Within r2SCAN+rVV10 with HSE06 band edges, a Ru interstitial defect in hexagonal BN (remark: a lower state may be missing; less sure for a partly filled d or f shell; the host's gap may be too narrow) is found to have a (+/0) defect level above the top of the valence band of 2.70 eV, a (+/0) defect level below the bottom of the conduction band of 2.82 eV, a (0/-) defect level above the top of the valence band of 4.62 eV, a (0/-) defect level below the bottom of the conduction band of 0.90 eV, a (-/2-) defect level above the top of the valence band of 4.91 eV and a (-/2-) defect level below the bottom of the conduction band of 0.60 eV.
Within r2SCAN+rVV10, the band of the N-H stretch of weakly hydrogen-bonded NH bonded to two Si (9 modes per cell) on β-Si3N4(0001) with 6.0 Cl and 6.0 NH per nm² (1.5 nm² supercell) (remark: such values missed their lab check in r2SCAN+rVV10) is found to have an intensity-weighted mean harmonic frequency of 3519 cm⁻¹ and a harmonic frequency ω of the deuterated analog (D for H) of 2571 cm⁻¹.
Within ωB97X-D3(BJ), gaseous Sr(allyl)⁻ (singlet, anion of: (allyl)strontium) is found to have a zero-point energy of 1.837 eV.
Within rev-vdW-DF2, gaseous GaC4H12N, the monomer of Ga2(NHtBu)2H4 (from the crystal with space group Pccn, 4 formula units per primitive cell) is found to have a total dipole moment of 1.18 D.
ScBr3 [R-3, no. 148] was studied in optB88-vdW//rev-vdW-DF2 (remark: not checked against measurements; has imaginary modes), where its free energy of formation at 200 °C from solid scandium and Br2 gas at 1 bar, with harmonic phonons equals -1.780 eV per atom, its free energy of formation at 300 °C from solid scandium and Br2 gas at 1 bar, with harmonic phonons equals -1.722 eV per atom and its free energy of formation at 400 °C from solid scandium and Br2 gas at 1 bar, with harmonic phonons equals -1.665 eV per atom.
Within r2SCAN on r2SCAN+rVV10 geometries, a C atom (in C5H9O2; bonded to H and 2 C) of reacted acetylacetone (enol) (turned into C5H9O2 (with H from the slab, on Si)) on Si(100)-(2×1):H with H–Si–Si–H dimers (at a coverage of 0.85/nm²) (remark: other products may be lower) is found to have a net Bader charge of the carbon atom in the ground state of -0.04 e, a Bader charge of C with the core hole (hole charge included) of -1.25 e and an extra electrons in the adsorbate's Bader volumes with the core hole relative to the ground state (overestimate of charge transfer) of 0.12.
the unimolecular decomposition AsHF⁻ → H⁻ + AsF in vacuum was studied in ωB97M-V//ωB97X-D3(BJ) (remark: not checked against measurements), where its D(0 K) equals 3.23 eV.
Within rev-vdW-DF2, the reaction cyclo[CCCH2CHCCCHCH2]* → CCHCH2CCCH2CHC* on Rh(211) is found to have a breaking C–C bond length in the transition state of 1.94 Å, an abs(ν_imag) at the TS, rigid slab of 555 cm⁻¹, a q_Bader(ads) at the TS of -0.78 e and a ZPVE correction to the forward barrier height of -0.06 eV.
The reaction O-H* + Ru(tmm)(CO)3 → O-Ru(CO)3(tmm·H)* (Ru(tmm)(CO)3 = tricarbonyl(trimethylenemethane)ruthenium) at a full inhibitor layer of trimethoxy(propyl)silane (bound by Si(nPr)(OMe)3 + H* → SiC5H13O2* + CH4O; 2.8 per nm²), less one molecule per cell, on amorphous SiO2 with 4.1 OH/nm² (1.45 nm² surface unit cell) was studied in rev-vdW-DF2//r2SCAN+rVV10 (remark: not checked against measurements; one patch of a glass that a learned potential made; the slab has a lower form), where its reaction energy from the separated reactants to the adsorbed products equals -0.14 eV.
(2,4-dimethylpentadienyl)(ethylcyclopentadienyl)ruthenium adsorbed on clean TiN (100) facet (1.16 nm² surface unit cell) was studied in transition-state theory on optB88-vdW//r2SCAN+rVV10 (remark: not checked against measurements), where its Arrhenius activation energy of molecular desorption at 250 °C equals 1.10 eV, its log10 of the first-order rate constant for molecular desorption in s⁻¹ at 150 °C equals 4.7, its log10 of the first-order rate constant for molecular desorption in s⁻¹ at 250 °C equals 7.3, its log10 of the first-order rate constant for molecular desorption in s⁻¹ at 350 °C equals 8.9 and its log10 of the first-order rate constant for molecular desorption in s⁻¹ at 450 °C equals 10.1.
Within r2SCAN+rVV10//rev-vdW-DF2, the reaction cyclo[C(C(CH2)2)CH(O)CHC(CH2)CHCH]* + O* → cyclo[C(C(CH2)2)CH(O)CHC(CH)CHCH]* + OH* on Ru(0001) (remark: not checked against measurements) is found to have a surface reaction energy ΔE, each adsorbate in its own cell of 1.17 eV.
Within ωB97M-V//ωB97X-D3(BJ), the gas-phase reaction Si(CH3)3(OCH3) + Si(NH2)(OSiH3)3 → Si(CH3)3(NH2) + Si(OCH3)(OSiH3)3 (second reactant: a molecular model of an amino group on oxide; surface modeled: silicon oxynitride) (remark: not checked against measurements) is found to have a ΔHr(T = 298 K) of 2.8 kJ mol⁻¹, a reaction Gibbs free energy (T = 100 °C, p = 1 bar) of 1.4 kJ mol⁻¹, a reaction Gibbs free energy (T = 200 °C, p = 1 bar) of 1.3 kJ mol⁻¹, a reaction Gibbs free energy (T = 300 °C, p = 1 bar) of 1.3 kJ mol⁻¹ and a reaction Gibbs free energy (T = 400 °C, p = 1 bar) of 1.3 kJ mol⁻¹.
An O atom (bonded to 4 Zn at 1.92 to 2.18 Å) in Ga-Zn-O in the amorphous phase (Ga:Zn at. ratio 1:5) (defect-free quenched configuration #2) was studied in r²SCAN (remark: such values missed their lab check; a learned potential made the glass), where its NQCC C_Q for ¹⁷O equals -1.82 MHz and its EFG asymmetry parameter η equals 0.62.
Within RPBE//rev-vdW-DF2, HCHO adsorbate on Mo5Si3(110), Si-terminated (remark: the same calculation in rev-vdW-DF2 missed its lab check) is found to have an adsorption energy E_ads (negative = bound) of -1.07 eV and an energy of formation from CH4(g), H2O(g) and H2(g) of 1.30 eV.
the HF-assisted hydrolysis of the Si–F bond in SiH3-F in aqueous solution (3 additional explicit water molecules, 1 M etchant, associative mechanism) was studied in ωB97M-V/SMD//B3LYP-D4 (remark: this method missed its lab check), where its gas-phase electronic energy term in the Gibbs free energy barrier ΔG‡ at 25 °C equals 33.4 kJ mol⁻¹, its continuum solvation contribution to ΔG‡ at 25 °C equals -15.7 kJ mol⁻¹, its zero-point energy contribution to the Gibbs free energy of activation at 25 °C equals -0.2 kJ mol⁻¹, its ΔH_therm contribution to ΔG‡(25 °C) equals -1.3 kJ mol⁻¹ and its entropic component of the activation free energy (−TΔS, 25 °C) equals 47.4 kJ mol⁻¹.
Within r2SCAN+rVV10//rev-vdW-DF2, the reaction Ru(dmbd)(CO)3(g) + 6 Al(C2H5)3(g) → RuAl6(s) + dmbd(g) + 9 C2H4(g) + 9 C2H6(g) + 3 CO(g) (dmbd: 2,3-dimethylbutadiene) (remark: this method missed its lab check, putting depositions too far uphill) is found to have an electronic contribution to the reaction energy of 2.19 eV, a reaction Gibbs energy at 200 °C with all gaseous species at partial pressures of 1 bar of -7.42 eV, a reaction Gibbs energy at 300 °C with all gaseous species at partial pressures of 1 bar of -9.29 eV and a reaction Gibbs energy at 400 °C with all gaseous species at partial pressures of 1 bar of -11.11 eV.
AlFI adsorbed on Al-terminated Al3Ta(110) was studied in RPBE//rev-vdW-DF2 (remark: the same calculation in rev-vdW-DF2 missed its lab check), where its energy of formation from Al(s), HF(g), HI(g) and H2(g) equals -2.86 eV.
the hydrolysis of the Si-Si bond in SiH2(OH)-SiH3 (a cluster model of silicon) in aqueous solution (direct mechanism in pure water, no adduct, 3 extra explicit H2O) was studied in ωB97M-V/SMD//B3LYP-D4 (remark: this method missed its lab check), where its Gibbs free energy barrier at 25 °C (largest rise from the reactants or any preceding minimum) equals 101.8 kJ mol⁻¹ and its decadic logarithm of the Eyring–Polanyi rate per bond in s⁻¹ at 25 °C in neat water equals -5.0.
An O atom (bonded to 2 In and 1 Ga; 2.89 Å from the defect) at interstitial H (charge +1; as a hydroxyl; nearest metals In at 2.7 Å, In at 2.8 Å, In at 2.8 Å, Ga at 3.0 Å and In at 3.2 Å) in In-Ga-O in the amorphous phase (In:Ga at. ratio 3:1) was studied in HSE06 on r2SCAN geometries (remark: such values missed their lab check; a learned potential made the glass; includes a lasting rearrangement of the glass), where its NQCC C_Q for ¹⁷O equals 6.15 MHz.
The reaction C2H2(g) → C2H2* (addition to dangling bonds; one C atom bonds to each site) at an atom of a step's edge and a top atom bonded to it (bare C and bare Si) on otherwise H-covered 4H-SiC(0001) with bilayer steps (2.62 nm² cell) was studied in RPBE//r2SCAN+rVV10 (remark: not checked against measurements), where its reactant adsorption energy (negative if bound) equals -0.04 eV and its ΔE_rxn from the separated reactants to the product equals -2.27 eV.
An O atom (neighbours Zn at 2.02 Å (which has 3 O), In at 2.05 Å (4 O), In at 2.07 Å (5 O); 2.37 Å from the defect) at an O vacancy holding two H (charge +1; as two H on metals; the missing O was bonded to 1 In and 3 Zn; nearest metals Zn at 1.8 Å, Zn at 1.9 Å, Zn at 2.1 Å, In at 2.6 Å and Ga at 3.2 Å) in amorphous In-Ga-Zn-O (In:Ga:Zn = 1:1:4) was studied in r²SCAN (remark: a learned potential made the glass; this form is never the stable one in HSE06), where its Ns↑ − Ns↓ in the atom's PAW sphere equals 0.006 electrons and its np↑ − np↓ within the atomic PAW sphere equals 0.086 electrons.
Within r²SCAN, migration of the Cl interstitial in ZrN [Fm-3m, no. 225] (kick-out configuration with Cl in place of N at the energy minimum, taken at the highest saddle for 3D migration, with 4 Zr and 4 N around Cl and host N away from the lattice positions) is found to have a Bader charge on Cl of -0.82 e and a Bader atomic volume of chlorine of 14.1 Å3.
Within HSE06 on r2SCAN geometries, a Zn atom (bonded to 4 O at 1.90 to 2.07 Å) in amorphous In-Ga-Zn-O (In:Ga:Zn = 1:1:2) (defect-free quenched configuration #2) (remark: such values missed their lab check; a learned potential made the glass) is found to have a C_Q (e²qQ/h) of ⁶⁷Zn of -20.9 MHz.
Within CCSD(T)//ωB97X-D3(BJ), Cl-atom loss on electron ionization of gaseous PtCl2 (products: PtCl⁺ + Cl + 2 e⁻) (remark: not checked against measurements) is found to have a thermochemical threshold at 0 K of 13.11 eV.